Simulation summary

We ran r²SCAN on an In atom (neighbours O at 2.09, 2.12, 2.14, 2.24, 2.28 and 2.60 Å; nearest metal Zn at 3.12 Å) in non-crystalline InGaZnO4 (pristine, quenched model 2) (remark: not checked against measurements; a learned potential made the glass) and found that its initial-state In 1s core-level binding energy shift relative to the In average in the defect-free film is -0.19 eV. When one Li atom on free-standing monolayer h-BN with a single B vacancy whose 3 rim atoms are replaced by O is calculated with rev-vdW-DF2 on r2SCAN+rVV10 geometries (remark: not checked against measurements), the penetration barrier through the sheet from the landing site is 0.85 eV. When an O atom (in C6H14O3V; bonded to C and V; one of 2 alike) of the adsorbed product of the step O-H* + VO(OiPr)3 → O-VO(OiPr)2* + iPrOH on α-cristobalite SiO2 (101) with silanol number α_OH = 4.9 nm⁻² (single silanols) (at a coverage of 0.61/nm²) is calculated with PBEsol ΔSCF on r2SCAN+rVV10 geometries (remark: not checked against measurements; the product may have lower forms), the core-level O 1s binding-energy shift (relative to O bonded to C and V in gaseous VO(OiPr)3) is 0.52 eV. We ran r2SCAN ΔSCF on HSE06 geometries on a Zn atom (bonded to 5 O at 1.95 to 2.26 Å; 4.8 Å into the amorphous In3GaZn2O8 from the interface) in a stack of amorphous In3GaZn2O8 with an amorphous Al2O3 overlayer (remark: atoms' shifts narrowly missed their lab check; one small model of the interface) and found that its Zn 2p chemical shift from the average binding energy in the bulk-like region of the amorphous In3GaZn2O8 is 0.25 eV. When a free-standing (111) film of 2 cation layers cut from polar orthorhombic (Pca21) HfO2 (polar axis c, bare) is calculated with r2SCAN+rVV10 (remark: not checked against measurements), the mean M–(μ_2-O) bond distance on the face with positive bound charge is 2.01 Å, the average net atomic charge (Bader) of oxygen with 2 cation neighbors at the polarization's positive face is -1.28 e, the mean M–(μ_3-O) bond distance on the face with positive bound charge is 2.15 Å, the average net atomic charge (Bader) of oxygen with 3 cation neighbors at the polarization's positive face is -1.33 e, the mean M–(μ_4-O) bond distance on the face with positive bound charge is 2.18 Å and the average net atomic charge (Bader) of oxygen with 4 cation neighbors at the polarization's positive face is -1.34 e. When the reaction PH3(g) + H* → PH2* + H2(g) (exchange with a surface group; the two bonds swap partners) at a surface Si atom on H-covered Si(001)-2×1 (2.36 nm² cell) is calculated with r2SCAN+rVV10, the new P-Si bond length in the product is 2.27 Å. When the reaction CH3CHC* → CH2CHC* + H* on Ir(111) is calculated with harmonic transition-state theory on RPBE//rev-vdW-DF2, the log10 of the rate constant of the forward reaction in s⁻¹ at 200 °C is 3.4, the log10 of the rate constant of the forward reaction in s⁻¹ at 300 °C is 5.0, the log10 of the rate constant of the forward reaction in s⁻¹ at 400 °C is 6.2 and the lg(k_rev/s⁻¹) at 300 °C, site-normalised, unit coverages is 6.9. When a surface Mo atom (bonded to 10 Mo, and to 2 C and Mo of the adsorbate; 0.1 Å above the adsorbate-free surface's top heavy atom) beside intact adsorbed Mo(CO)6 on bare (110)-oriented molybdenum surface (at a coverage of 0.89/nm²) is calculated with r2SCAN+rVV10 (remark: partly dissociated, with a bond stretched by over 18%), the minimum Mo–Mo bond length is 2.64 Å, the longest Mo–Mo bond length is 3.31 Å, the shortest Mo(surface)–C(adsorbate) bond length is 2.22 Å, the maximum Mo–C bond distance to the adsorbate is 2.27 Å and the bond distance r(Mo–Mo) to the adsorbate is 2.69 Å. We ran r2SCAN+rVV10 on 1H-MoS2 monolayer, free-standing, with two side-by-side S vacancies in the upper S plane and one Ga atom (at the site where it settles coming from above, 79 atoms per repeat unit of the sheet) and found that its E_HOMO − E_vac (atom side) is -5.39 eV and its E_LUMO − E_vac (atom side) is -4.91 eV. When a single ruthenium adatom at the Cu-substituted A step (square microfacet) of Ru(0001), Cu in every third edge site is calculated with transition-state theory on r2SCAN+rVV10 with PBEsol's prefactor (remark: this method missed its lab check on barriers; the slab's magnetism may be an artefact; the added element's arrangement is assumed), the k_edge per path for hopping along the step foot (T = 25 °C) is 1.6e-10 s⁻¹, the k_edge per path for hopping along the step foot (T = 100 °C) is 5.6e-06 s⁻¹, the k_edge per path for hopping along the step foot (T = 250 °C) is 0.84 s⁻¹ and the k_edge per path for hopping along the step foot (T = 400 °C) is 620 s⁻¹. We ran transition-state theory on r2SCAN+rVV10 on tris(dimethylamino)silane adsorbed on non-crystalline Si3N4 with 4.3 surface NH2 and 4.3 surface NH per square nanometer (at a gas pressure of 10 Pa, in a 1.16 nm² simulation cell) (remark: not checked against measurements; one patch of a glass that a learned potential made; the reference surface relaxed to a lower form; the slab has a lower form) and found that its log10 of the equilibrium site occupancy (fraction of sites) by the intact molecule at 250 °C, neglecting reactions is -7.4.